Simulation summary

Within BLYP, AsBrNaY in R3m, #160 (2 GPa) is found to have a volume of 27.4 A^3/atom.